formula  space group  functional  result
Pd4Pt3Ga  No. 12  r2SCAN meta-GGA  colour CIELAB (L*) 85; colour CIELAB (a*) 0.00; colour CIELAB (b*) 4; colour CIELAB (C*) 4
Pd8Al2B  C2/m  r2SCAN meta-GGA  quadrupole coupling size (B) 1.17 MHz; highest NQR line (B) 0.607 MHz